DFT results

Task: estimate the DFT (PBEsol) result for O$_{8}$Si$_{3}$W (Cmmm).
Answer: density 6.271 g/cm³, average distance from each atom to its closest neighbor 1.811 Å, length of lattice vector a 5.974 Å, b lattice parameter 6.137 Å, unit-cell edge length c 5.721 Å and mean distance between the tungsten site and the 6 closest atoms 1.976 Å